First-principles data

r2SCAN meta-GGA predicts that BaSr2FeO5 (Immm) has a nearest neighbours (Fe–O) of 1.91 Å, a nearest neighbours (Sr–O) of 2.47 Å and a nearest neighbours (Ba–O) of 2.88 Å.
r2SCAN meta-GGA predicts that a (31-1) slab of Ba4ErRu3O12 (Cm) (terminated by a half layer of O over Ba4ErRu3O4) (remark: 4f levels left out) has a tensile surface stress averaged over directions of -0.4 N/m.
r2SCAN with HSE06 band edges gives Cl on O's site in CsCdP3O9 (Pnma) (site 4c at 0.36 0.25 0.57) a transition level above valence band (+1/-1) of 3.62 eV and a transition level below conduction band (+1/-1) of 2.80 eV.
HSE06 hybrid DFT gives the (010) surface of Cs2NaCo(CN)6 (P21/c) (ending in N over N, C and C, from the bulk band edges) an ionization potential of 9.01 eV.
r2SCAN with HSE06 band edges predicts that a Mg-site vacancy in Mg2Ti3O8 (P6_3mc) (Wyckoff site 2b, x = 1/3, y = 2/3, z = 0) has a unpaired electrons (charge +4) of 0.00, a unpaired electrons (charge +3) of 1, a unpaired electrons (charge +2) of 2 and a unpaired electrons (charge -2) of 0.00.
r2SCAN meta-GGA gives Zr on Al's site next to a vacancy of N in wurtzite AlN (P63mc) a transition level above valence band (+3/+2) of 0.04 eV, a transition level above valence band (+2/+1) of 2.09 eV, a transition level above valence band (+1/0) of 2.70 eV, a transition level above valence band (0/-1) of 3.68 eV and a transition level above valence band (-1/-2) of 4.35 eV.
r2SCAN with HSE06 band edges predicts that interstitial Ta in Ta3N5 (Cmcm) (remark: further charges may be stable) has a unpaired electrons (charge +5) of 0.00, a unpaired electrons (charge +4) of 1, a unpaired electrons (charge +3) of 0.00 and a unpaired electrons (charge +1) of 0.00.
r2SCAN meta-GGA gives hexaindium heptasulfide (P2_1/m) an energy of formation of -0.71 eV per atom.
r2SCAN with HSE06 band edges predicts that Mg at the La position in Ba2LaTaO6 (P2_1/c) has a transition level above valence band (0/-1) of 0.98 eV and a transition level below conduction band (0/-1) of 4.11 eV.
r2SCAN meta-GGA predicts that a neutral Rh-site vacancy in Heusler Rh2MnAl (Rh-rich limit) has a unrelaxed formation energy of 2.16 eV and a change of net moment of 0.0 μB.
r2SCAN meta-GGA gives a (110) slab of long-period superstructure ε-Cu3Sn (terminated by a half layer of Cu over Cu (out of CuSn), CuSn, 2 Cu, Sn (out of CuSn), a half layer of Cu and CuSn) a surface energy of 1.11 J/m².
r2SCAN+rVV10 with HSE06 band edges predicts that vanadium at the Hf position in HfSnS3 (Pnma) (at the chemical potential limit most favorable to the defect) has a formation energy with Fermi level at valence band top (charge +1) of 0.82 eV, a formation energy with Fermi level at valence band top (charge 0) of 0.79 eV, a formation energy with Fermi level at valence band top (charge -1) of 1.31 eV and a formation energy with Fermi level at valence band top (charge -2) of 2.53 eV.